{"formula": "C₅H₃BrN₂Te₂", "sg": "P1, No. 1", "case": "at 4 GPa", "xc": "HSE06+D3", "average volume per atom [Å³/atom]": 14}
{"formula": "Sc₂PdCu", "sg": "Fm-3m, No. 225", "xc": "PET-OMAD-S (machine-learned potential)", "average volume per atom [Å³/atom]": 17}
{"formula": "Ag7Ge", "sg": "Fm-3m", "xc": "SOGGA", "average volume per atom [Å³/atom]": 16}
{"formula": "MgGeAl₂In₂O₈", "sg": "Cm, No. 8", "xc": "DFT-PBEsol", "average volume per atom [Å³/atom]": 11}
{"formula": "aluminum telluride", "sg": "I4₁md, No. 109", "xc": "r2SCAN+D3(BJ)", "average volume per atom [Å³/atom]": 35}
{"formula": "SrSn₂Se₃", "sg": "Immm, No. 71", "xc": "DFT-PBEsol", "average volume per atom [Å³/atom]": 28}
{"formula": "Pt₃Al", "sg": "Pm-3m, No. 221", "case": "-1.6% equibiaxial strain in (110)", "xc": "DFT (LDA)", "average volume per atom [Å³/atom]": 14}
{"formula": "NaCdF3", "sg": "R3c", "case": "-1% uniaxial strain along [11-20]", "xc": "DFT-r2SCAN", "average volume per atom [Å³/atom]": 14}